| Formula | Symmetry | System | Method | Result |
|---|---|---|---|---|
| TiNb2N3 | Immm | - | DFT (r2SCAN) | computed band gap 0.00 eV |
| PdRuCo8 | P2/m | - | MACE-MPA-0 (machine-learned potential) | volume 11.8 Å³ per atom |
| SiGe | Pmma | - | DFT (PBE) | volume 22.1 Å³ per atom |
| WMoN2 | Cc | +0.5% biaxial strain in the (010) plane | DFT (r2SCAN) | lattice constant a 5.769 Å; lattice constant b 9.997 Å; lattice constant c 5.688 Å; density 12.47 g/cm³; mean distance to the nearest neighbour 2.158 Å; shortest distance from Mo to its first shell of neighbours 2.138 Å |